Simulation summary

trigonal Pt4PdCu7 (P-3m1, no. 164), point defect Mn(Cu) (site 1 of 4), dopant: Mn, 14.3% by DFT (r2SCAN) → density of states within about 0.4 eV of the Fermi level 0.445 states/eV per atom, spin polarisation near the Fermi level -10.12 %, net spin moment of the cell 4.46 μB, largest spin moment on one atom 3.970 μB